First-principles data

parallel bilayer of GaSe-type AlS on H-MoTe2 in AbA AbbA stacking, sites lettered from the bottom, anions in capitals, strained to a common lattice
functional: optB86b-vdW
remark: not checked against measurements; sensitive to the choice of valence shells
energy relative to AbA BccB stacking: 69.24 meV per unit cell
vertical separation between the closest atomic planes of neighboring layers: 3.941 angstrom

a parallel bilayer of GaS on H-MoTe2 in AbA CaaC stacking, sites lettered from the bottom, anions in capitals, strained to a common lattice
functional: optB86b-vdW
remark: not checked against measurements; sensitive to the choice of valence shells
energy relative to AbA BccB stacking: 12.29 meV per unit cell
vertical separation between the closest atomic planes of neighboring layers: 3.355 angstrom